Ti$_3$W$_5$Ru$_2$ (P4/mmm, No. 123), (111) surface plane | DFT-r2SCAN | workfunction 4.50 eV
ZrTaN3 (Pnma), (121) surface | DFT-r2SCAN | specific surface energy 1.71 J/m2
Ni$_2$Cu$_3$ (P-3m1, No. 164), (01-12) surface plane | DFT-r2SCAN | specific surface energy 1.87 J/m2
AlCO4 (P-1) | r²SCAN+rVV10 | E$_f$ -2.04 eV atom⁻¹
Rb$_2$K$_2$ZrPo$_4$ (I4$_1$/acd, No. 142) | DFT-r2SCAN | E$_f$ -0.98 eV atom⁻¹
LiMoO$_2$ (R-3m, No. 166) | r²SCAN+U | bulk elastic modulus 105 GPa
KAl$_2$Sb$_2$O$_6$F (R32, No. 155) | DFT-r2SCAN | theoretical density 3.53 g/cm³ | E$_{coh}$ 4.96 eV atom⁻¹
Sr2CoPdO4 (Pc) | r²SCAN+U | magnetization M 0.00 μ_B/atom
NiNbF$_8$ (P2$_1$, No. 4) | r²SCAN+U+rVV10 | E$_f$ -2.72 eV atom⁻¹
NaTiSe2 (R-3m) | DFT-r2SCAN (remark: the magnetic order is undecided) | largest atomic magnetic moment 0.85 μ_B | volume magnetization μ$_{0M}$ 0.00 T | abs(P(E$_F$)) 0.00 % | magnetic energy difference ΔE = E$_{other}$ − E$_{FM}$ (lowest-energy other order) -1 meV per magnetic atom
Y$_3$CuAs$_2$O$_2$ (P6$_3$mc, No. 186) | r²SCAN+rVV10 | magnetization M 0.00 μ_B/atom
MgZn$_3$Se$_4$ (Pmn2$_1$, No. 31), (120) surface plane | DFT-r2SCAN | specific surface energy 0.40 J/m2
Ru$_2$VO$_4$F$_2$ (Cmmm, No. 65) | r²SCAN+U (remark: the magnetic order is undecided) | magnetization M 0.27 μ_B/atom
VPdAs (P-62m) | DFT-r2SCAN | largest atomic magnetic moment 2.21 μ_B | volume magnetization μ$_{0M}$ 0.00 T | abs(P(E$_F$)) 0.00 % | magnetic energy difference ΔE = E$_{other}$ − E$_{FM}$ (lowest-energy other order) -65 meV per magnetic atom
ZrCoSi (P4/nmm, No. 129) | DFT-r2SCAN | theoretical density 6.60 g/cm³ | E$_{coh}$ 5.83 eV atom⁻¹ | Fermi-level density of states 0.76 per eV per atom
CsInTe$_2$ (I4/mcm, No. 140) | r²SCAN+rVV10 | magnetization M 0.00 μ_B/atom
TiFeSb (F-43m, No. 216), double counting: fixed, bands: pbesol, kelvin: 600 | PBEsol+DMFT at 600 K with a fixed double counting, paramagnetic | DMFT bandgap E$_g$ in the PM phase 0.0 eV | correlation-induced mass enhancement calculated with DMFT 1.98 | γ$_{DMFT}$ per f.u. 38.6 mJ/(mol K²) | largest long-lived local moment along one axis in paramagnetic DMFT 0.97 μ_B | largest DMFT instantaneous local moment m$_{inst}$ along the spin quantisation axis 1.88 μ_B
hexagonal BiAl3Te6 (P622) | r²SCAN+rVV10 | volume 43.7 Å³ per atom
Ba$_2$SrPb$_2$Sn$_4$ (P-3m1, No. 164) | r²SCAN+rVV10 | magnetization M 0.00 μ_B/atom
Co$_4$Fe$_8$V$_3$O$_{18}$(PO$_4$)$_3$ (C2, No. 5) | r²SCAN+U | E$_f$ -1.96 eV atom⁻¹
TiAsO$_3$ (C2, No. 5) | r²SCAN+U+rVV10 | volume 13.5 Å³ per atom
Nb$_3$Mn$_{20}$C$_6$ (Fm-3m, No. 225) | DFT-r2SCAN | theoretical density 7.40 g/cm³ | formation energy with respect to competing phases 214 meV atom⁻¹ | E$_{coh}$ 4.43 eV atom⁻¹ | Fermi-level density of states 0.38 per eV per atom
Mg3Sb2 (I41/acd) | r²SCANh | theoretical band gap 1.96 eV; vs observed: Mg3Sb2 (hexagonal, P-3m1): band gap = 0.82 eV
Mo$_3$GaC$_2$ (P-6m2, No. 187) | DFT-r2SCAN | theoretical density 8.72 g/cm³ | formation energy with respect to competing phases 75 meV atom⁻¹ | E$_{coh}$ 5.92 eV atom⁻¹ | Fermi-level density of states 0.40 per eV per atom